DFT results

Within rev-vdW-DF2, an ordered monolayer of the aminosilane C16H37NSi (O-H* + R-SiMe2(NMe2) → O-SiMe2R* + HNMe2, R = dodecyl) on m-HfO2(-111) (hydroxylated, terminal OH 2.3/nm², bridging OH 2.3/nm²) (2.29 molecules per nm², 1 per cell) (remark: this kind of calculation missed its lab check) is found to have a monolayer thickness (top atom of the uncoated surface to top atom of the molecules, excluding H) of 8.3 Å.

Within rev-vdW-DF2, an ordered monolayer of the carboxylic acid C19H38O2 (R-COOH → RCOO* + H*, R = octadecyl, H* on a surface anion) on bare RuO2(110) (2.55 molecules per nm², 1 per cell) (remark: this kind of calculation missed its lab check; r2SCAN+rVV10's magnetism here may be an artefact; without spin, though the layer may be magnetic) is found to have a monolayer thickness (top atom of the uncoated surface to top atom of the molecules, excluding H) of 12.5 Å.

An ordered monolayer of the phosphonic acid C4H11O3P (R-PO(OH)2 → RPO3H* + ½ H2, R = butyl) on clean TiC(100) surface (3.57 molecules per nm², 1 per cell) was studied in rev-vdW-DF2 (remark: this kind of calculation missed its lab check), where its monolayer thickness (top atom of the uncoated surface to top atom of the molecules, excluding H) equals 5.9 Å.

Within rev-vdW-DF2, an ordered monolayer of the alcohol C18H38O (R-OH → RO* + ½ H2, R = octadecyl) on bare Au(111) surface (4.58 molecules per nm², 1 per cell) (remark: this kind of calculation missed its lab check; without the herringbone reconstruction) is found to have a monolayer thickness (top atom of the uncoated surface to top atom of the molecules, excluding H) of 19.4 Å.

Within rev-vdW-DF2, an ordered monolayer of the thiol C12H10S (R-SH → RS* + ½ H2, R = biphenyl-4-yl) on bare Rh(111) surface (4.6 molecules per nm², 2 per cell) (remark: this kind of calculation missed its lab check) is found to have a monolayer thickness (top atom of the uncoated surface to top atom of the molecules, excluding H) of 10.3 Å.

An ordered monolayer of the carboxylic acid C12H24O2 (R-COOH → RCOO* + H*, R = undecyl, H* on a surface anion) on clean GaN(10-10) surface (3.04 molecules per nm², 1 per cell) was studied in rev-vdW-DF2 (remark: this kind of calculation missed its lab check), where its monolayer thickness (top atom of the uncoated surface to top atom of the molecules, excluding H) equals 10.6 Å.

An ordered monolayer of the carboxylic acid C5H10O2 (R-COOH → RCOO* + ½ H2, R = butyl) on bare Ir(111) (4.49 molecules per nm², 2 per cell) was studied in rev-vdW-DF2 (remark: this kind of calculation missed its lab check), where its monolayer thickness (top atom of the uncoated surface to top atom of the molecules, excluding H) equals 6.9 Å.

An ordered monolayer of the phosphonic acid C11H26NO3P (R-PO(OH)2 → RPO3H* + H*, R = 11-aminoundecyl, H* on a surface anion) on clean α-Al2O3(0001) surface (5.11 molecules per nm², 1 per cell) was studied in rev-vdW-DF2 (remark: this kind of calculation missed its lab check; protons moved, so the layer isn't quite the equation's product; includes a rearrangement of the surface), where its monolayer thickness (top atom of the uncoated surface to top atom of the molecules, excluding H) equals 15.9 Å.